DFT results

We ran r²SCAN+U on CoB2O4 (C2/c, no. 15) and found that its magnetic moment is 0.0 μB per atom.

We ran DFT (r2SCAN) on MnCoP (Pnma, no. 62) and found that its largest atomic moment is 3.14 μB, its size of the spin polarisation at Fermi level is 48 % and its lead of parallel spins over the best other order is 50 meV per magnetic atom.

We ran DFT (r2SCAN) on YScMnNiIr (P4/nmm) (remark: the magnetic order is undecided) and found that its largest atomic moment is 3.79 μB, its magnetisation is 0.58 T, its size of the spin polarisation at Fermi level is 14 % and its lead of parallel spins over the best other order is 0.0 meV per magnetic atom.

When Ca3NiSi6 (P-3m1, no. 164) is calculated with DFT-PBEsol, the volume is 20 Å³ per atom.